1T-TiSe2 (P-3m1), Cd substituting for Ti, 1 in 9 / rev-vdW-DF2 / DOS near EF (about ±0.4 eV) 0.358 states/eV per atom
Y₃Pt₂AuZn₃ (P31m, #157) / r2SCAN meta-GGA / lattice parameter a 7.319 Å / unit-cell parameter c 3.838 Å
scheelite-type BaWO4 (I41/a), Gd substituting for W, 1 in 4 / r2SCAN meta-GGA / substitutional energy 5.9 eV
MnP-type WP (Pnma), (110) surface, 8.4 Å film / DFT (PBEsol) / DOS near EF (about ±0.2 eV) 0.599 states/eV per atom
TaVMo₆ (P4/mmm, #123), Hf_Ta center, 1 of 4 replaced / r2SCAN meta-GGA / DOS near EF (about ±0.4 eV) 0.524 states/eV per atom
Y₃Sc₃In₂N₈ (Pm, #6), Ge_In center (site 1 of 2), 1 of 4 replaced / optB86b-vdW (remark: doubtful: the moment doesn't fit the electron count, so bands are partly filled on this k-mesh) / net spin magnetization integrated over the cell 0.875 Bohr magnetons / largest atomic spin magnetic moment 0.228 Bohr magnetons
FeCoNi₃(11-20) surface (R3m, #160), 7.4 Å thick / MEAM (force field) / surface energy γ 2.1 J/m²
Ni2B2ClF9 (P1), middle pair / r2SCAN meta-GGA (remark: not the ground state) / net spin magnetization integrated over the cell 8 Bohr magnetons / largest atomic spin magnetic moment 1.776 Bohr magnetons / pair interaction energy (negative = attractive) -0.216 eV
MoSSe (Pnnm, #58) / HSE06+D3 (remark: doubtful: two programs disagree under rev-vdW-DF2) / b-axis lattice constant 12.84 Å
fergusonite lutetium tantalate (C2/c, #15), H_O center (3-fold site), 12.5% H doping / DFT (PBEsol) / net spin magnetization integrated over the cell 1 Bohr magnetons / largest atomic spin magnetic moment 0.466 Bohr magnetons
ScNi₂Sb (Fm-3m, #225), Si_Sb center, 1 of 8 replaced / WC / DOS near EF (about ±0.4 eV) 0.498 states/eV per atom
HfFeIn₅ (Pmmm, #47) / PBEsol+DMFT / largest long-lived d-shell local moment in the paramagnetic state 1.017 Bohr magnetons / maximum instantaneous local moment of a d shell 1.980 Bohr magnetons
Fe2Al (I41/amd), (001) surface, 22.3 Å film / DFT (PBEsol) / ⟨dNN⟩ 2.503 Å / slab thickness between the outermost nuclei 20.34 Å / minimum distance between any two atoms 2.445 Å
ScAuSn, (10-10) film, about 8 Å thick (on the ordered crystal's own axes) / DFT (PBEsol) / DOS near EF (about ±0.2 eV) 0.681 states/eV per atom
WAl₅ (P6₃22, #182), Fe_W center, 1 of 6 replaced / r²SCAN+rVV10 / substitutional energy 1.2 eV
V₄W₅(001) surface (C2/m, #12), 13.0 Å thick / HSE12s (remark: doubtful: it includes the strain energy of another functional's geometry) / surface energy γ 3.9 J/m²
NaBeP (P-6m2), (11-20) surface, 14.6 Å film / HSE06 hybrid DFT / surface energy γ 1.0 J/m²
TaMoReSe₆, As_Se center (next to 1 Mo and 2 Re) in a sheet, 1 of 18 replaced / r²SCAN+D3(BJ) (remark: doubtful) / CBM depth below vacuum 5.2 eV
GdCo₄B (P6/mmm, #191), V_Co⁰ center (6-fold site), 36-atom supercell / r2SCAN meta-GGA / DOS near EF (about ±0.4 eV) 0.806 states/eV per atom / spin polarization near the Fermi level -51.76 % / net spin magnetization integrated over the cell 66.55 Bohr magnetons / largest atomic spin magnetic moment 6.891 Bohr magnetons
rocksaline MgMoN₂, Te_Mg center, 1 of 8 replaced / r2SCAN meta-GGA / theoretical maximum gap around the Fermi energy 0.263 eV / theoretical HOMO-LUMO energy gap ΔEHL 0.000 eV
willemite-II silicon nitride, C_N center, 1 of 16 replaced / mBJ / net spin magnetization integrated over the cell 1 Bohr magnetons / largest atomic spin magnetic moment 0.411 Bohr magnetons
NbMo₁₁Al₄ (I-42m, #121), V_Mo⁰ center (site 3 of 3), pure-element reservoirs, 32-atom supercell / r2SCAN meta-GGA / defect formation energy 3.8 eV
TaCo(110) surface (Cmcm, #63), 12.7 Å thick / WC / DOS near EF (about ±0.2 eV) 1.090 states/eV per atom
CoNi3Cu2Al6 (Amm2), neutral Cu vacancy (14-fold site), 24-atom cell / BLYP / DOS near EF (about ±0.4 eV) 0.414 states/eV per atom
LaCoNiP₂(100) surface (I-4m2, #119), 5.7 Å thick / BEEF-vdW (remark: doubtful: it includes the strain energy of another functional's geometry) / surface energy γ 1.4 J/m²
Pt₄Pd₄Zn(110) surface (I4/mmm, #139), 17.4 Å thick / DFT-LDA / theoretical bandgap 0.0 eV
Rb₂AsP₂ (Fmmm, #69), As_P⁰ center, pure-element reservoirs, 50-atom supercell / DFT-LDA (remark: doubtful: it includes the strain energy of another functional's geometry) / defect formation energy 0.0 eV
HfRhNi₂ (P4/mmm, #123), Cᵢ⁰ center, pure-element reservoirs, 32-atom supercell / r²SCAN+rVV10 / defect formation energy -0.4 eV
CaMg₂Cu₂, slab cut parallel to the (010) plane, thickness ≈ 9 Å, indices referred to the ordered cell, Cd substituted for the outermost Mg / HSE06 hybrid DFT / work function Φ 3.3 eV
TlCdSbCl₆ (P312, #149), V_Cl⁰ center, 27-atom supercell / DFT (PBEsol) / mean outward NN displacement Δr around the defect 0.079 Å / maximum atomic displacement in the host lattice 0.453 Å
LaIrAl₃, slab cut parallel to the (100) plane, ~9 Å thick, outermost Al replaced by In / HISS+SOC / theoretical bandgap 0.0 eV
CuGaOS(110) surface (P2₁/c, #14), 8.9 Å thick / r²SCAN+rVV10 / CBM depth below vacuum 4.0 eV